Computed values

Formula, Space group, System, Functional, Remark, Result
hexagonal TiPdGe (titanium palladium germanide), P-62m, -, rev-vdW-DF2, -, density of states within about 0.2 eV of the Fermi level 0.555 states/eV per atom
tetragonal VPd2Au intermetallic, P4/mmm, -, HSE, -, density of states within about 0.2 eV of the Fermi level 0.698 states/eV per atom; mean Fermi velocity 4.687 10⁵ m/s; shear modulus (Hill average) 45.44 GPa; Young's modulus (Hill average) 125.6 GPa; elastic constant C11 272.1 GPa; elastic constant C12 134.1 GPa
hexagonal TaTiSi (tantalum titanium silicide), P-62m, -, r2SCAN+rVV10, -, density of states within about 0.2 eV of the Fermi level 0.759 states/eV per atom
Pb2Si3C4Ge, I-4m2, on the lattice of Sn2Si3C4Ge, PBEsol+SOC, -, density of states within about 0.2 eV of the Fermi level 0.114 states/eV per atom
hexagonal PdSn intermetallic, P6_3/mmc, -, BLYP, -, density of states within about 0.2 eV of the Fermi level 0.618 states/eV per atom; mean Fermi velocity 6.615 10⁵ m/s
PtPd, P-6m2, -, r²SCAN, -, density of states within about 0.2 eV of the Fermi level 1.874 states/eV per atom; mean Fermi velocity 2.934 10⁵ m/s; shear modulus (Hill average) 45.75 GPa; Young's modulus (Hill average) 128.6 GPa; elastic constant C11 337.9 GPa; elastic constant C12 221.1 GPa
cubic ordered Mo0.75W0.25, Pm-3n, in the unit cell of Ta3W, r²SCAN, doubtful, density of states within about 0.2 eV of the Fermi level 0.476 states/eV per atom
orthorhombic Al1 Ca2 Ge1, Cmcm, -, GGA-PBEsol, -, density of states within about 0.2 eV of the Fermi level 0.512 states/eV per atom; shear modulus (Hill average) 31.50 GPa; Young's modulus (Hill average) 77.86 GPa; Poisson's ratio (Hill average) 0.236; longitudinal speed of sound in a polycrystal 5.317 km/s; transverse speed of sound in a polycrystal 3.126 km/s
hexagonal hafnium monosilicide (HfSi), P6_3/mmc, -, DFT-LDA, -, density of states within about 0.2 eV of the Fermi level 0.164 states/eV per atom; energy relative to the Pnma structure 773.4 meV/atom
tetragonal NbPd4 intermetallic, I4/m, "biaxial ε∥ = -1%, (001) plane", GGA-PBEsol, -, "density of states within about 0.2 eV of the Fermi level 0.800 states/eV per atom; energy relative to the unstrained cell 2.220 meV/atom; mean in-plane stress, positive in tension -2.325 GPa"
TiCo2P2, P-3m1, -, vdW-DF3-opt2, -, density of states within about 0.2 eV of the Fermi level 0.734 states/eV per atom
Mo2Ga2C, P63/mmc, -, GGA-PBEsol, -, density of states within about 0.2 eV of the Fermi level 0.394 states/eV per atom; shear modulus (Hill average) 92.24 GPa; Young's modulus (Hill average) 234.2 GPa; elastic constant C11 270.4 GPa; elastic constant C12 77.36 GPa; elastic constant C13 122.8 GPa